Calculated properties

triclinic C10H18CuN6S2 [P-1]
functional: HSE06
calculated minimum direct band gap: 2.22 eV

monoclinic Ta2VSe6 [C2/m]
functional: HSE06
calculated minimum direct band gap: 0.40 eV

CsCl-type rubidium chloride
functional: HSE06
calculated minimum direct band gap: 6.59 eV
calculated electronic band gap E_g with SOC included: 6.50 eV
expt.: RbCl (rock salt, Fm-3m): band gap = 8.5 eV (mostly low-temperature values); RbCl (rocksalt, Fm-3m): band gap = 8.2 eV (80 K, direct, Γ15(3/2)-Γ1 interband threshold, optical absorption)

monoclinic K2Mn3F8 [C2/m]
functional: HSE06
calculated minimum direct band gap: 4.56 eV

monoclinic RbCeScCl6 [C2/c]
functional: HSE06
calculated minimum direct band gap: 1.46 eV

orthorhombic Hf(O2)(SO4) [Pnma]
functional: r2SCAN
calculated minimum direct band gap: 3.57 eV
calculated electronic band gap E_g with SOC included: 3.56 eV

monoclinic In2Nb3Cl9 [C2/m]
functional: HSE06
calculated minimum direct band gap: 1.48 eV
calculated electronic band gap E_g with SOC included: 1.39 eV

triclinic C6H8N10S2Zn [P-1]
functional: HSE06
calculated minimum direct band gap: 4.47 eV
calculated electronic band gap E_g with SOC included: 4.46 eV

monoclinic SbXe2F9 [Cc]
functional: HSE06
calculated minimum direct band gap: 3.94 eV
calculated electronic band gap E_g with SOC included: 3.72 eV
calculated smallest direct gap including spin–orbit coupling (SOC): 3.77 eV

tetragonal Na3Mg2F7 [I4/mmm]
functional: HSE06
calculated minimum direct band gap: 8.38 eV
calculated electronic band gap E_g with SOC included: 8.21 eV

monoclinic BaYAgS3 [P21/m]
functional: r2SCAN+rVV10
calculated minimum direct band gap: 1.42 eV

orthorhombic Tl2MgFeF6 [Immm]
functional: HSE06
calculated minimum direct band gap: 3.44 eV
calculated electronic band gap E_g with SOC included: 3.25 eV

Bi8Ti4O21 [C2]
functional: HSE06
calculated minimum direct band gap: 2.77 eV
calculated electronic band gap E_g with SOC included: 2.71 eV
calculated smallest direct gap including spin–orbit coupling (SOC): 2.71 eV

rhombohedral La2OSeF2 [R-3m]
functional: HSE06
calculated minimum direct band gap: 4.01 eV
calculated electronic band gap E_g with SOC included: 3.63 eV
calculated smallest direct gap including spin–orbit coupling (SOC): 3.87 eV

monoclinic Re2PCl13 [P21/m]
functional: HSE06
calculated minimum direct band gap: 2.79 eV

monoclinic Ba3B2S6 [C2/m]
functional: HSE06
calculated minimum direct band gap: 3.31 eV
calculated electronic band gap E_g with SOC included: 3.18 eV